Within HSE06 ΔSCF on r²SCAN+rVV10 geometries, a surface N atom (bonded to 2 H and Si, and to Hf of the adsorbate; donating an H bond to N; 0.1 Å below the adsorbate-free surface's top heavy atom; one of 3 alike) beside the adsorbed product of the step Hf-N-H* + Si2Cl6 → Hf-N-Si(SiCl3)Cl2* + HCl (earlier: HfCl4 binds at N-H and loses Cl as HCl, then NH3 replaces the grafted group's Cl with NH2, releasing HCl (three times); SiCl3 = trichlorosilyl) on β-Si3N4(0001) slab terminated by 6.0 NH2 and 6.0 NH per square nanometer of surface (at a coverage of 0.67/nm²) (remark: its lab check passed, but had no case like this; the product may have lower forms) is found to have an EB(N 1s) (adsorbate-free surface E_vac = 0, calibrated to one experimental line) of 402.47 eV and a N 1s chemical shift referenced to the substrate's own N 1s line of 2.04 eV.